{"formula": "CuMn3Sn2S8", "sg": "#160", "case": "for T = 300 K", "xc": "r2SCAN", "frequency below which heat is carried in 100 nm grains (50%) [cm-1]": 52, "frequency below which heat is carried in 100 nm grains (90%) [cm-1]": 123}
{"formula": "CuInW2O8", "sg": "#15", "case": "for T = 300 K", "xc": "r2SCAN", "frequency below which heat is carried in 100 nm grains (50%) [cm-1]": 63, "frequency below which heat is carried in 100 nm grains (90%) [cm-1]": 316}
{"formula": "Ba2SrBi2", "sg": "#164", "case": "for T = 600 K", "xc": "r2SCAN+rVV10", "frequency below which heat is carried in 100 nm grains (50%) [cm-1]": 29, "frequency below which heat is carried in 100 nm grains (90%) [cm-1]": 74}
{"formula": "CuO", "sg": "#131", "case": "for T = 600 K", "xc": "r2SCAN", "frequency below which heat is carried in 100 nm grains (50%) [cm-1]": 104, "frequency below which heat is carried in 100 nm grains (90%) [cm-1]": 236}
{"formula": "FeAl3", "sg": "#136", "case": "for T = 300 K", "xc": "r2SCAN", "frequency below which heat is carried in 100 nm grains (50%) [cm-1]": 110, "frequency below which heat is carried in 100 nm grains (90%) [cm-1]": 261}
{"formula": "kagome FeGe", "case": "for T = 300 K", "xc": "r2SCAN", "frequency below which heat is carried in 100 nm grains (50%) [cm-1]": 129, "frequency below which heat is carried in 100 nm grains (90%) [cm-1]": 233}
{"formula": "BaSrS2", "sg": "#129", "case": "for T = 600 K", "xc": "r2SCAN+rVV10", "frequency below which heat is carried in 100 nm grains (50%) [cm-1]": 61, "frequency below which heat is carried in 100 nm grains (90%) [cm-1]": 120}
{"formula": "SrNi2F8", "sg": "#5", "case": "for T = 300 K", "xc": "r2SCAN+U", "frequency below which heat is carried in 100 nm grains (50%) [cm-1]": 64, "frequency below which heat is carried in 100 nm grains (90%) [cm-1]": 349}
{"formula": "Hf2N2Se", "sg": "#164", "case": "for T = 600 K", "xc": "r2SCAN", "frequency below which heat is carried in 100 nm grains (50%) [cm-1]": 106, "frequency below which heat is carried in 100 nm grains (90%) [cm-1]": 201}
{"formula": "AgAuGa2O4", "sg": "#187", "case": "for T = 600 K", "xc": "r2SCAN", "frequency below which heat is carried in 100 nm grains (50%) [cm-1]": 105, "frequency below which heat is carried in 100 nm grains (90%) [cm-1]": 287}
{"formula": "Sr3Al3NbSi2O14", "sg": "#150", "case": "for T = 300 K", "xc": "r2SCAN", "frequency below which heat is carried in 100 nm grains (50%) [cm-1]": 72, "frequency below which heat is carried in 100 nm grains (90%) [cm-1]": 350}
{"formula": "Au2S", "sg": "#224", "case": "for T = 300 K", "xc": "r2SCAN", "frequency below which heat is carried in 100 nm grains (50%) [cm-1]": 61, "frequency below which heat is carried in 100 nm grains (90%) [cm-1]": 142}
{"formula": "K2ZrO3", "sg": "#62", "case": "for T = 300 K", "xc": "r2SCAN", "frequency below which heat is carried in 100 nm grains (50%) [cm-1]": 132, "frequency below which heat is carried in 100 nm grains (90%) [cm-1]": 481}
{"formula": "AgCrSnSe2S2", "sg": "#44", "case": "for T = 600 K", "xc": "r2SCAN", "frequency below which heat is carried in 100 nm grains (50%) [cm-1]": 37, "frequency below which heat is carried in 100 nm grains (90%) [cm-1]": 102}
{"formula": "Sr2BiRuO6", "sg": "#14", "case": "for T = 300 K", "xc": "r2SCAN", "frequency below which heat is carried in 100 nm grains (50%) [cm-1]": 75, "frequency below which heat is carried in 100 nm grains (90%) [cm-1]": 413}
{"formula": "MgRuO4", "sg": "#14", "case": "for T = 600 K", "xc": "r2SCAN", "frequency below which heat is carried in 100 nm grains (50%) [cm-1]": 105, "frequency below which heat is carried in 100 nm grains (90%) [cm-1]": 275}